Simulation summary

MoCr2C(001) (Cmcm), top layer Cr, then MoC
functional: DFT (r2SCAN)
work function: 4.16 eV